Calculated properties

We ran N12 on Rb2LiAsF6 [Fm-3m] and found that its lowest optical phonon at the zone centre (negative if imaginary) is -125.9 cm⁻¹, its mean electronic relative permittivity is 2.427, its long-wavelength refractive index (mean over directions) is 1.558 and its birefringence (extraordinary less ordinary index) is 0.000.